First-principles data

| compound | symmetry | case | functional | result |
|---|---|---|---|---|
| Al2S2Se | I4_1md | - | an optimally tuned hybrid (PBE-based) | tuned share of exact exchange at short range 41.5 %; spread of the Wannier function that it's tuned on 2.23 Å² |
| Cu4HfMg | F-43m | (211) surface | r2SCAN | surface energy 1.80 J/m2 |
| Au3Zr | Pmmn | - | PBEsol | computed band gap 0.00 eV |
| ordered PbBr0.5Cl1.5 | C2/m | - | GLLB-SC | computed excess of the least direct gap over the band gap in GLLB-SC 0.12 eV |
| Ag2HgGeTe2S2 | C2 | - | r2SCAN+rVV10 | density 6.34 g/cm³; energy above competing phases 47 meV/atom; cohesive energy 2.96 eV/atom |
| Ba5O2Sb2 | P4/mmm | - | r2SCAN | density 5.26 g/cm³; energy above competing phases 34 meV/atom; cohesive energy 4.29 eV/atom |
| BiMg2O4 | Pmna | - | r2SCAN | electronic permittivity by r2SCAN 4.67 |
| CaO5Te2 | P2_1/c | - | HSE06 | computed least direct gap 4.82 eV; computed band gap with spin-orbit coupling 4.70 eV |